First-principles data

* amorphous InGaZnO4 with 6.9 OH per nm², reaction Mo(PhEt)2 → Mo(PhEt)* + PhEt (Mo(PhEt)2 = bis(ethylbenzene)molybdenum), 1.16 nm² cell: r2SCAN+rVV10 (remark: one patch of a glass that a learned potential made; the slab has a lower form) r(Mo–O) for the bond formed, product structure 1.87 Å